DFT results

Formula	Symmetry	System	Theory	Remark	Result
KAuH3	I4/mmm	-	vdW-DF2	-	hole mass (harmonic mean over directions) 0.357 m_e; shear modulus (Hill average) 10.49 GPa; Young's modulus (Hill average) 26.69 GPa; elastic constant C11 30.42 GPa; elastic constant C12 17.05 GPa
CsBe4Bi3	#123	-	DFT-PBEsol	-	bulk modulus 32 GPa
FeCuGa2	P4/mmm	-2.4% uniaxial strain along [001]	DFT (LDA)	doubtful: it relaxed to a cell whose proportions differ from the given one's by over 8%	net moment 0.00 μB/atom
CaMgV4O10	#38	-	DFT-PBEsol	-	energy of formation -2.53 eV/atom
B2Al4As5P	P3m1	-	GW (G₀W₀@HSE06)	-	computed band gap 1.40 eV
Au2CuPbTe4	#121	-	optB88-vdW	-	density of states within about 0.2 eV of the Fermi level 0.556 states/eV per atom
La2RhIn4Si2	#139	-	DFT-PBEsol	-	density of states within about 0.2 eV of the Fermi level 0.445 states/eV per atom; shear modulus (Hill average) 44.59 GPa; Young's modulus (Hill average) 112.6 GPa; elastic constant C11 132.0 GPa; elastic constant C12 47.56 GPa; elastic constant C13 48.25 GPa
Zr3PbC	#63	-	DFT-r2SCAN	-	density 8.373 g/cm³; mean distance to the nearest neighbour 2.462 Å; lattice constant a 3.455 Å; lattice constant b 12.32 Å; lattice constant c 9.185 Å; mean distance from the Pb site to its 8 nearest neighbours 3.080 Å